We ran r2SCAN with half a core hole on an O atom (neighbours Ga at 1.84 Å (which has 4 O), Zn at 2.02 Å (4 O), In at 2.03 Å (4 O); 3.01 Å from the defect) at an O vacancy (charge 0; the missing O was bonded to 1 In and 2 Zn; nearest metals Zn at 1.7 Å, Zn at 1.7 Å, In at 2.5 Å, Ga at 3.6 Å and Zn at 3.6 Å) in amorphous InGaZnO4 (cooled at 270 K/ps) (1 eV broadening, energy scale calibrated to ZnO's measured peak) (remark: such values missed their lab check; a learned potential made the glass) and found that its X-ray absorption onset E_onset at the O K edge (0.25 Mb criterion) is 530.74 eV, its O K-edge absorption centroid position in the 528–548 eV window is 538.79 eV, its position of the 1st of 5 absorption peaks at the O K edge is 531.4 eV, its O K-edge absorption peak energy (2nd of 5 peaks) is 535.0 eV, its O K-edge XAS peak energy E_peak (3rd of 5) is 539.2 eV and its O K-edge NEXAFS peak position (4th of 5) is 543.6 eV.